Simulation summary

| crystal | space group | system | functional | remark | result |
|---|---|---|---|---|---|
| In/Ta co-doped orthorhombic Pbcn HfO2 with 6.25% In and 6.25% Ta on the cation sites | - | zero external stress, random alloy modelled by one Hf28In2Ta2O64 SQS | DFT-r2SCAN | not checked against measurements | energy difference from the polar Pca2_1 phase, E − E(Pca2_1) 2.6 meV per formula unit |
| Rh | Fm-3m | Pt on Rh's site at the top of the slip by 1/6[11-2] on (111) | RPBE on r²SCAN geometries | not checked against measurements | ΔE_seg (site adjacent to the fault plane, nearest position, negative = segregation favored) -0.051 eV |
| breakup of surface-bound CH3CH2CH2 into an adsorbed CH3CH2CH fragment and one hydrogen adatom on the scandium/silicon-terminated (010) face of ScSi (c the shortest axis, b the longest) | - | - | optB88-vdW//rev-vdW-DF2 | the same calculation in rev-vdW-DF2 missed its lab check; the program warned about an electronic state | activation energy from the adsorbed reactant 1.69 eV |
| α-quartz silicon(IV) oxide | No. 154 | iron interstitial, spin magnetic moments of 3 and 2 μB in charge states -1 and -2, respectively, metastable in charge state -2 | DFT-HSE06 | - | total mass-weighted distortion ΔQ (-1/-2) 11.68 amu^½ Å; maximum atomic displacement between charge states -1 and -2 0.79 Å |
| gas-phase dissociation Ti(NH2)2(NMe2) → Ti(NH2)(NMe2) + NH2 | - | - | r²SCAN-D4//ωB97X-D3(BJ) | not checked against measurements; a structure keeps a stray imaginary mode | 0 K bond dissociation energy 3.99 eV |
| OH adsorbed on the Ni(111) surface | - | - | r²SCAN+rVV10//rev-vdW-DF2 | the same calculation in rev-vdW-DF2 missed its lab check | formation energy ΔEf with respect to gaseous H2O and H2 -0.72 eV |
| otherwise H-covered Si(001)-2×1 | - | reaction H* + Cl* → HCl(g) (recombinative desorption) at neighbouring atoms of two dimers in one row (Si-H and Ge-Cl), 2.36 nm² cell | HSE06-D3(BJ)//r²SCAN+rVV10 | not checked against measurements | E_rxn to fully separated products 2.70 eV; energy of reaction to the adsorbed products (desorption not included) 2.62 eV; E_des of the gaseous product 0.08 eV |
| Ti-for-Hf substitution at the (100)-plane 180° ferroelectric domain wall in o-phase (Pca2_1) HfO2 | - | tetragonal motif maintained across the boundary, polar layers not offset, defect with charge 0 at (0, 0, 0) in the paraelectric parent cell, 51 Å² of boundary per defect | r²SCAN on r²SCAN+rVV10 geometries | not checked against measurements; the fixed cell favours places midway through a step | defect-to-DW binding energy (positive means attraction) 0.111 eV |
| B2 LiPd | - | structure optimized with r2SCAN | LAK | - | areal ballistic conductance for transport normal to the (001) plane 0.667 ×10¹⁵ S/m²; areal ballistic conductance for transport normal to the (110) plane 0.692 ×10¹⁵ S/m²; areal ballistic conductance for transport normal to the (111) plane 0.736 ×10¹⁵ S/m² |
| gaseous IrF2Cl | - | name: chlorodifluoroiridium | ωB97M-V without VV10//ωB97X-D3(BJ) | not checked against measurements | rotationally averaged electronic polarisability in the static limit 7.75 Å3 |
| amorphous In-Ga-Zn oxide (In:Ga:Zn = 2:1:3) | - | O atom (bonded to 2 In, 1 Ga and 1 Zn at 2.02 to 2.25 Å), defect-free, quenched sample 2 | LAK on r²SCAN geometries | such values missed their lab check; a learned potential made the glass | C_Q (e²qQ/h) of ¹⁷O -1.85 MHz |
| Ru–ring bond cleavage in Ru(cyclo[CH2CHCHCHCHCH])(C6H6)* on Ru(10-15) to give adsorbed Ru(C6H6) and adsorbed cyclo[CH2CHCHCHCHCH] | - | - | rev-vdW-DF2 | this method puts whole depositions too far uphill | surface reaction energy ΔE, each adsorbate in its own cell -0.46 eV |
| amorphous Al2SiO5 | - | one He atom, at one cell's bottleneck, in a ring of 3 Al, 3 Si and 6 O atoms, centred 1.84 Å from the nearest atom of the undisturbed glass, closest contact He to O 2.15 Å | r²SCAN+rVV10 | not checked against measurements; a learned potential made the glass | ETS − E_gas for permeation (TS: highest point of the easiest path through the glass, gas: free-gas reference state) 0.84 eV; activation energy for diffusion, from the most stable site to the top of the easiest path through the glass 0.88 eV; ZPE correction to the activation energy of permeation 0.07 eV |
| the transition state of the gas-phase silylation Ir(acac)(CO)2 + SiH4 → Ir(SiH3)(CO)2 + Hacac | - | singlet path, step 2 of 2; Hacac: acetylacetone (enol), acac: acetylacetonate | ωB97X-D3(BJ) | - | Ir-O internuclear distance for the bond broken in going from reactants to products 2.04 Å; Ir-O MBO (bond broken on reaction) 0.46; H-Si internuclear distance for the bond broken in going from reactants to products 2.00 Å; H-Si MBO (bond broken on reaction) 0.19; Ir-Si internuclear distance for the bond formed in going from reactants to products 2.37 Å; Ir-Si Mayer bond order (bond formed by the reaction) 0.93 |
| bare monoclinic HfO2(-111) | - | surface Hf atom (bonded to 6 O, and to F of the adsorbate; 0.9 Å below the adsorbate-free surface's top heavy atom; one of 2 alike) beside reacted hexafluorobutadiene (split into C4F5 (on Hf and O) and F (on Hf)), coverage 0.76 per nm² | r²SCAN ΔSCF on r²SCAN+rVV10 geometries | its lab check passed, but had no case like this; other products may be lower; less sure for a transition metal in a compound | XPS chemical shift of Hf 4f7/2 from the substrate component 0.16 eV; Hf 4f7/2 core-level shift excluding final-state screening, relative to the same line of the substrate -0.09 eV; Hf 4f7/2 XPS shift due to final-state effects, measured from the substrate's own peak 0.25 eV |
| reaction SiOC(CH3)(CHC(CH3)(O))* → acac* + Si* on Si-terminated IrSi(011) (axes b < a < c) | - | acac: acetylacetonate | optB88-vdW//rev-vdW-DF2 | not checked against measurements | surface reaction energy ΔE, each adsorbate in its own cell 0.38 eV |
| InGaZnO4 (indium gallium zinc oxide) | No. 10 | complex of the zinc vacancy and gallium-site tin, row-ordered Ga/Zn, charge state -1 | DFT-r2SCAN | such values missed their lab check | initial-state O 1s core-level binding energy shift relative to the pristine crystal for an atom 1.4 Å from the defect center -0.43 eV; initial-state O 1s core-level binding energy shift relative to the pristine crystal for an atom 1.6 Å from the defect center -0.39 eV; initial-state O 1s core-level binding energy shift relative to the pristine crystal for an atom 2.7 Å from the defect center -1.13 eV; initial-state O 1s core-level binding energy shift relative to the pristine crystal for an atom 2.8 Å from the defect center -0.12 eV; O 1s binding energy shift from the defect-free crystal in the initial-state approximation, for one atom 2.9 Å from the defect centre (lower value of 2 site types at this distance) -1.20 eV; O 1s BE(defective) − BE(pristine), initial state only, single atom, higher-valued of 2 kinds of site at 2.9 Å from the defect centre 0.02 eV |
| α-In2Se3-like monolayer Ga2Se3 | - | at -1% biaxial strain, in a form with sixfold metals and the middle anion moved along a lattice vector, on the polar form's lattice | DFT-PBEsol | not checked against measurements; the gap closes away from the polar form, so it's sensitive to the k-mesh | ΔE relative to the polar phase 104.34 meV per 5-atom cell |
| SiO2 film on the Si(001) substrate | - | Si atom (bonded to 3 O at 1.62 to 1.63 Å and 1 Si at 2.48 Å; 1.2 Å from the defect's centre; 4.9 Å into the amorphous SiO2 from the interface) at an O vacancy (charge 0; 3.9 Å into the amorphous SiO2 from the interface) in a stack | PBEsol ΔSCF on HSE06 geometries | atoms' shifts narrowly missed their lab check; one small model of the interface; the frozen core made Si's shifts 12% too large in test molecules; includes this model's interface dipole | Si 2p binding energy minus its mean over interior atoms of the silicon without the defect 3.17 eV; initial-state part of ΔEB(Si 2p) w.r.t. the mean EB of interior sites in the Si with the defect absent 1.36 eV; total minus initial-state Si 2p binding energy shift, both relative to the interior average of the defect-free Si 1.81 eV |
| polar orthorhombic (Pca21) ZrO2 with Tb on 6.25% of the cation sites and compensating vacancies on 1.56% of the O sites | - | stress-free, one quasi-random Zr30Tb2O63 cell, single domain, axis 1 the long one and 3 along the polarization as counted from fluorite | DFT-PBEsol | not checked against measurements | piezoelectric modulus d33 -1.9 pm/V; piezoelectric modulus d31 -0.1 pm/V; piezoelectric modulus d32 -3.5 pm/V; piezoelectric modulus d15 -0.7 pm/V; piezoelectric modulus d24 12.1 pm/V; effective piezoelectric coefficient d33,f of a clamped film along c -3.15 pm/V |
| RhAl (rhodium aluminide) | No. 221 | sheared along [-1-11] on (112), cell otherwise free to relax | DFT-r2SCAN | - | G (small strain) 117 GPa |
| α-AlF3 | R-3c | Cr on Al's site | DFT-r2SCAN | - | r_min(Cr–F), charge state q = -1 1.97 Å; off-center displacement of Cr (charge state -1) 0.00 Å |
| Si (elemental silicon) | - | complex of indium at a substitutional site and gallium at a substitutional site, charge -1, spin 1/2, about C3v symmetry, nucleus: Si with 4 Si at 2.34 to 2.36 Å, 6.19 Å from the atom with the most spin, mean of 3 alike | r²SCAN on HSE06 geometries | the isotropic part lacks core polarization | ²⁹Si isotropic hf coupling (Axx + Ayy + Azz)/3 -16.1 MHz; ²⁹Si anisotropic hyperfine parameter b (with A∥ = a + 2b) -3.17 MHz |
| the gas-phase dissociative ionization e⁻ + Ir(O2CH)3 → Ir(O2CH)2 + O2CH⁺ (rearranged) + 2 e⁻ | - | - | r²SCAN-D4//ωB97X-D3(BJ) | not checked against measurements | 0 K thermochemical threshold energy 11.10 eV |